DFT results

| formula | space group | system | method | remark | result |
|---|---|---|---|---|---|
| baddeleyite (ZrO2) | - | nearest-neighbor Sr_Zr–Nb_Zr pair, charge -2, spin 1/2, about C1 symmetry, nucleus: O with 1 Nb at 2.04 Å and 2 Zr at 2.08 to 2.14 Å, 2.04 Å from the atom with the most spin | r²SCAN on HSE06 geometries | - | ¹⁷O quadrupole coupling constant -1.55 MHz; spin density integrated over the atom's Voronoi cell 0.032 electrons |
| m-HfO2 | - | nearest-neighbor V_O–Sc_Hf pair, charge 0, spin 1/2, on the O site with 3 Hf at a mean 2.08 Å, about C1 symmetry, nucleus: O with 3 Hf at 2.05 to 2.11 Å, 2.11 Å from the atom with the most spin | r²SCAN on HSE06 geometries | the sign means little, as η is near 1 | ¹⁷O quadrupole coupling constant -1.27 MHz |
| HfZrO4 | Pc, #7 | nearest-neighbor Ti_Hf–Sc_Hf pair, polar orthorhombic phase, Hf and Zr in alternate (001) planes, charge 0, spin 1/2, about C1 symmetry, nucleus: O with 1 Hf at 2.02 Å, 1 Zr at 2.13 Å and 1 Sc at 2.16 Å, 2.71 Å from the atom with the most spin | DFT-HSE06 | a lower, rearranged state exists; the sign means little, as η is near 1 | ¹⁷O quadrupole coupling constant -0.84 MHz; electric field gradient asymmetry parameter 1 |
| α-Al2O3 | R-3c | Ca on Al's site next to interstitial Cu, charge -1, spin 1/2, about C3 symmetry, nucleus: O with 3 Al at 1.79 to 1.88 Å and 1 Cu at 2.10 Å, 2.46 Å from the atom with the most spin, mean of 3 alike | DD-PBE0 on HSE06 geometries | this charge is never the stable one; the sign means little, as η is near 1 | ¹⁷O quadrupole coupling constant 2.31 MHz |
| α-quartz SiO2 | P3221, #154 | nearest-neighbor Na_i–Ga_Si pair, charge +1, spin 1/2, about C1 symmetry, nucleus: O with 1 Si at 1.70 Å and 1 Ga at 1.97 Å, with the most spin | r²SCAN on HSE06 geometries | HSE06, which gave the structure, may spread the hole too far | ¹⁷O quadrupole coupling constant -10.5 MHz; spin density integrated over the atom's Voronoi cell 0.702 electrons |